Computed values

Compound	Case	Method	Remark	Result
the gas-phase dissociative electron attachment e⁻ + TiCpF3 → TiF3 + Cp⁻	-	ωB97M-V//ωB97X-D3(BJ)	not checked against measurements	thermodynamic threshold (T = 0 K) 1.20 eV
the gas-phase dissociative ionization e⁻ + TiCl(OMe)2 → TiCl(OMe) + OCH3⁺ (rearranged) + 2 e⁻	-	PBE0-D3(BJ)//ωB97X-D3(BJ)	not checked against measurements	thermodynamic threshold (T = 0 K) 11.79 eV
amorphous phase of In-Ga-Zn-O with 2:1:3 cation stoichiometry	Zn atom (bonded to 4 O; 3.28 Å from the defect) at interstitial H (charge -1; as a hydroxyl; nearest metals In at 2.5 Å, Zn at 2.7 Å, In at 2.8 Å, In at 2.8 Å and In at 3.1 Å)	r2SCAN meta-GGA	such values missed their lab check; a learned potential made the glass; it may ionize in a larger cell; metals trap two of the electrons, and in HSE06 such forms are almost never as stable as charge +1; includes a lasting rearrangement of the glass	zinc-67 quadrupolar coupling C_Q -21.6 MHz; quadrupolar asymmetry parameter η_Q 0.75
MeOH adsorbed on chlorinated monoclinic HfO2(-111), with 2.3 terminal Cl and 6.9 bridging Cl per nm²	coverage 0.76 per nm², intact	r²SCAN+rVV10	not checked against measurements	adsorption energy, defined as E(adsorbate/surface) − E(surface) − E(free adsorbate) -0.53 eV
amorphous Si2N2O with 1.7 NH2, 3.4 OH and 3.4 NH per nm²	surface N atom (bonded to 2 H and 2 Si; donating an H bond to Cl, donating an H bond to N; 2.1 Å below the adsorbate-free surface's top heavy atom) beside reacted HCl (split into Cl (with no bond to the surface) and H (on N)), coverage = 0.85/nm2	r²SCAN ΔSCF on r²SCAN+rVV10 geometries	its lab check passed, but had no case like this; one small patch, and a learned potential made the glass; the surface is metastable, as it has a lower form; other products may be lower	N 1s BE (vs. E_vac of the adsorbate-free surface, one-point calibration to experiment) 404.15 eV; N 1s relative binding energy (substrate line set to zero) 1.95 eV; N 1s BE shift from the substrate line (initial-state part only) 1.55 eV; final-state contribution to the N 1s core-level shift relative to the substrate peak 0.40 eV
*CCCCC → *CCC + *C2 on the Si-terminated (111) facet of NiSi2	-	harmonic transition-state theory on RPBE//rev-vdW-DF2	the surface itself rearranges	decadic logarithm of the forward rate coefficient in s⁻¹ at 200 °C 0.4; decadic logarithm of the forward rate coefficient in s⁻¹ at 300 °C 2.4; decadic logarithm of the forward rate coefficient in s⁻¹ at 400 °C 3.8; log10 of the reverse rate constant in s⁻¹ at 300 °C, per site at unit coverages 6.9
interstitial oxygen in amorphous indium gallium zinc oxide (In:Ga:Zn = 2:1:1)	at a site where it rests at charge 0 as a peroxide ion, with O bonded to In at 2.19 Å, In at 2.19 Å, and O bonded to Zn at 1.94 Å, Zn at 2.04 Å	HSE06 (relaxed in HSE06)	a learned potential made the glass; not checked against measurements, and a related check on crystals missed; one site in one model	E_c − ε(0/−) 0.62 eV; E_c − ε(−/2−) 1.30 eV; ε(0/2−) − E_v 1.42 eV; ε(0/−) − E_v 1.76 eV; ε(−/2−) − E_v 1.08 eV
initially bare Si0.5Ge0.5(100), with buckled dimers (p(2×2)), after adsorbing 1.6 HF per nm²	1.23 nm² supercell	r²SCAN+rVV10	from a provisional projection; one random arrangement of the alloy	average H–Si ICOHP of added H bonded to 1 Si -6.04 eV; ⟨ICOBI⟩(H–Si), added H, CN_Si = 1 0.93
isolated neutral Fe–Kr atom pair	in the lowest electronic state located	scalar-relativistic r²SCAN	-	E_HOMO at R = 2 Å -3.82 eV; E_HOMO at R = 2.2 Å -3.77 eV; E_HOMO at R = 2.4 Å -3.76 eV; E_HOMO at R = 2.6 Å -3.86 eV; E_HOMO at R = 2.8 Å -3.97 eV; E_HOMO at R = 3 Å -4.10 eV
the gas-phase dissociative electron attachment e⁻ + WSF4 → WSF3 + F⁻	-	CCSD(T)//ωB97X-D3(BJ)	not checked against measurements	thermodynamic threshold (T = 0 K) 2.06 eV
B1 MgO	point defect K_Mg, optimal growth conditions for doping, K at -1.26 eV and Mg at -4.85 eV on a chemical-potential scale where the pure elements are 0	r²SCAN with HSE06 band edges + a polaron self-interaction correction	not checked against measurements	E_f(q = 0, E_F = E_VBM) 3.96 eV
reaction Ru(C2H5)Cp(CO)2* → Ru(C2H4)Cp(CO)2* + H* on Ru(0001)	-	r²SCAN+rVV10//rev-vdW-DF2	the same calculation in rev-vdW-DF2 missed its lab check	forward activation barrier from the adsorbed reactant 0.72 eV; transition-state level on the energy profile, with the gas-phase reactant as zero -2.60 eV